Calculated properties

Calculations on the band of the torsion of OH bonded to Si (mixed with the bend of OH bonded to Hf; one mode per cell) at the reacting site after the step O-Hf(C5H5)(NMe2)(OH)* + H2O → O-Hf(C5H5)(OH)2* + HNMe2 (earlier: HfCp(NMe2)3 binds at O-H and loses NMe2 as HNMe2, then H2O replaces the grafted group's NMe2 with OH, releasing HNMe2) on hydroxylated α-cristobalite SiO$_{2}$(101) (single silanols, 4.9 OH/nm²) (1.6 nm² supercell) with rev-vdW-DF2 (remark: not checked against measurements; the product may have lower forms) yield an IR intensity per cell with the field normal to the surface of 6.3 km/mol.
Calculations on the band of the umbrella of CH3 bonded to Si (3 modes per cell) at the reacting site after the step SiMe3(NMe2) → SiMe3* + NMe2* on bare Si(100), with buckled dimers (p(2×2)) (1.2 nm² cell) with r2SCAN+rVV10 (remark: not checked against measurements; the product may have lower forms) yield an IR intensity per cell with the field normal to the surface of 7.1 km/mol.
With DFT-PBEsol, we obtain for the band of the antisymmetric Si-N stretch of N bonded to Hf and two Si (one mode per cell) at the reacting site after the step N-H* + HfCl4 → N-HfCl3* + HCl on β-Si3N4(0001) with 6.0 NH2 and 6.0 NH per nm² (1.5 nm² cell) (remark: not checked against measurements; the product may have lower forms) an IR intensity per cell with the field normal to the surface of 48 km/mol.
With DFT-PBEsol, we obtain for the band of the bend of OH bonded to three Hf (the higher in wavenumber of 2 such; one mode per cell) at the reacting site before the step O-H* + O-HfCl3* → (O)2HfCl2* + HCl (earlier: HfCl4 binds at O-H and loses Cl as HCl; one surface proton had also moved) on hydroxylated m-HfO$_{2}$(001) (7.6 μ-OH per nm²) (1.1 nm² supercell) (remark: not checked against measurements) an IR intensity per cell with the field normal to the surface of 24 km/mol.